akimotoite (MgSiO3) in R-3, +6.75% shear strain between [11-20] and [0001] by DFT (r2SCAN) -> strain energy per atom 13.77 meV/atom, τ 7.420 GPa
10H-SiC in P3m1, -0.5% uniaxial strain along [0001] by DFT-PBEsol -> strain energy per atom 0.433 meV/atom, axial stress under uniaxial loading (tensile positive) -2.691 GPa
TaPd in No. 129, -1.6% uniaxial strain along [100] by SevenNet-0 (machine-learned potential) -> strain energy per atom -0.143 meV/atom, axial stress under uniaxial loading (tensile positive) 0.170 GPa
rocksalt calcium oxide, +1.6% uniaxial strain along [110], other dimensions held by r²SCAN+D3(BJ) -> strain energy per atom 2.436 meV/atom, axial stress under uniaxial loading (tensile positive) 3.535 GPa
TiPt₆Pd in No. 123, -2% biaxial strain in the (001) plane by DFT (r2SCAN) (remark: doubtful) -> strain energy per atom 11.80 meV/atom
Heusler MnCo₂Sn, +1.5% biaxial strain in the (001) plane by hybrid DFT (HSE06) (remark: doubtful) -> strain energy per atom 3.903 meV/atom, direction-averaged in-plane stress σ_ip (positive for tension) 2.138 GPa
stannite CZTS, +1.5% uniaxial strain along [100] by DFT-PBEsol -> strain energy per atom 0.686 meV/atom, axial stress under uniaxial loading (tensile positive) 0.775 GPa
CaF2 in Fm-3m, +1.12% shear strain between [001] and [110] by DFT-PBEsol -> strain energy per atom 0.171 meV/atom, τ 0.368 GPa
Cd₂Sc₃InO₈ in No. 166, -3.6% biaxial strain in the (0001) plane by DFT-PBEsol -> strain energy per atom 28.89 meV/atom, direction-averaged in-plane stress σ_ip (positive for tension) -10.10 GPa
ordered Ge₀.₂₅Si₀.₇₅ in No. 156, +2.4% biaxial strain in the (0001) plane, other dimensions held by mBEEF (remark: doubtful: the cells may differ in a second way, such as a distortion that only some of them made, so their differences needn't come from the stated change) -> strain energy per atom 16.04 meV/atom, direction-averaged in-plane stress σ_ip (positive for tension) 4.643 GPa
anatase TiO2 in I41/amd, +1% uniaxial strain along [110] by PET-MAD-S 1.6 (machine-learned potential) -> strain energy per atom 0.580 meV/atom, axial stress under uniaxial loading (tensile positive) 1.638 GPa
B₃N₂As in No. 119, +0.75% uniaxial strain along [110] by DFT-PBEsol -> strain energy per atom 0.583 meV/atom, axial stress under uniaxial loading (tensile positive) 3.275 GPa
Sc3CuO6 in P-1, +3% biaxial strain in the (010) plane, other dimensions held by DFT (r2SCAN) -> strain energy per atom 23.53 meV/atom, direction-averaged in-plane stress σ_ip (positive for tension) 10.85 GPa
InGaAs2 in Cm, +1.5% biaxial strain in the (001) plane by MACE-MPA-0 (machine-learned potential) -> strain energy per atom 3.160 meV/atom, direction-averaged in-plane stress σ_ip (positive for tension) 1.244 GPa
ordered HgS₀.₂Se₀.₂Te₀.₆ in No. 160, +2% uniaxial strain along [0001] by DFT (LDA) -> strain energy per atom 2.309 meV/atom, axial stress under uniaxial loading (tensile positive) 1.212 GPa
wurtzite AlN in P63mc, -1% uniaxial strain along [0001] by DFT-PBEsol -> strain energy per atom 0.993 meV/atom, axial stress under uniaxial loading (tensile positive) -3.009 GPa